First-principles data

According to HSE06, V_O + Cl near the interface of a-Al$_2$O$_3$ on bixbyite In$_2$O$_3$(001) (0.0 Å deep in bixbyite-phase In$_2$O$_3$, relative to interface 1) (remark: one site in one model; shallow levels aren't counted; includes a wider rearrangement of the stack) has a stable charge across the gap of bixbyite In2O3 of 1 e.